Computed values

## CoHF3·H2O [P1]
r2SCAN results
ΔEf: -1.61 eV per atom